compound, system, method, remark, result
amorphous In-Ga-Zn-O (In:Ga:Zn = 3:1:1), "O atom (bonded to 1 In and 2 Ga; 2.50 Å from the defect) at an O vacancy holding two H (charge 0; as two H on metals; the missing O was bonded to 3 In and 1 Ga; nearest metals Ga at 1.8 Å, In at 2.3 Å, In at 2.7 Å, In at 2.7 Å and In at 3.4 Å)", r²SCAN, such values missed their lab check; a learned potential made the glass, ¹⁷O quadrupole coupling C_Q (eQV_zz/h) 5.42 MHz; quadrupolar asymmetry parameter ηQ 0.28
gas-phase reaction Ge(SMe)4 → Ge(SMe)3 + SMe, -, a collision-limit estimate on r2SCAN-D4//PBE0-D3(BJ), not checked against measurements, log10 of the upper-bound first-order rate constant (s⁻¹) in the high-pressure limit at 200 °C -11.2; log10 of the upper-bound first-order rate constant (s⁻¹) in the high-pressure limit at 300 °C -5.8; log10 of the upper-bound first-order rate constant (s⁻¹) in the high-pressure limit at 400 °C -2.0
InGaZnO₄ in a low-density amorphous state at 4.75 g/cm³, "Zn atom (bonded to 4 O; 3.83 Å from the defect) at an O vacancy holding one H (charge -1; as H on metal; the missing O was bonded to 2 In, 1 Ga and 1 Zn; nearest metals Zn at 2.1 Å, Ga at 2.2 Å, In at 2.6 Å, Ga at 3.2 Å and In at 3.2 Å)", LAK on r2SCAN geometries, "such values missed their lab check; a learned potential made the glass; it may ionize in a larger cell; metals trap two of the electrons, and in HSE06 such forms are almost never as stable as charge +1; includes a lasting rearrangement of the glass", ⁶⁷Zn quadrupolar coupling constant C_Q 29.8 MHz
the gas-phase dissociative ionization e⁻ + SnCl2(OMe) → SnCl(OMe) + Cl⁺ + 2 e⁻, -, ωB97M-V//ωB97X-D3(BJ), not checked against measurements, thermodynamic threshold energy at 0 K 14.77 eV
cluster of 5 Ir atoms on the bare GaN(101̄0) surface, "minimum-energy configuration found, non-reacted with the surface", rev-vdW-DF2, "the same calculation in r2SCAN+rVV10 missed its lab check; a larger cell may hold a lower, longer shape", "−E_form per atom of the adsorbed cluster, relative to isolated adatoms (positive = stable) 1.65 eV; adatom detachment energy (one atom, final state an isolated adatom) 2.25 eV; formation energy per atom relative to the bulk metal 2.10 eV; average energy per atom needed to remove all atoms of the cluster from the surface to vacuum as free atoms 5.61 eV; energy required to break up into separate 3- and 2-atom clusters on the surface 1.71 eV"
gas-phase ion-pair formation e⁻ + BCl2(OMe) → BCl2⁺ + OCH3⁻ + e⁻, -, PBE0-D3(BJ)//ωB97X-D3(BJ), not checked against measurements, thermodynamic threshold energy at 0 K 11.64 eV
reaction AlH(CH₃)₂I* + TiI₃* → Ti(CH₃)I₃* + AlH(CH₃)I* on the Al-terminated Al₃Ti(110) surface, -, optB88-vdW//rev-vdW-DF2, this method puts whole depositions too far uphill; a bond is so stretched that an adsorbate may be little more than its pieces, reaction energy at infinite separation of the adsorbed species -0.10 eV
amorphous In-Zn oxide (In:Zn = 1:3), "O atom (bonded to 1 In and 3 Zn; 3.51 Å from the defect) at interstitial H (charge +1; as a hydroxyl; nearest metals Zn at 2.5 Å, Zn at 2.5 Å, Zn at 2.5 Å, Zn at 2.6 Å and Zn at 2.7 Å)", HSE06 on r2SCAN geometries, "such values missed their lab check; a learned potential made the glass; the sign means little, as η is near 1", ¹⁷O quadrupole coupling C_Q (eQV_zz/h) -1.77 MHz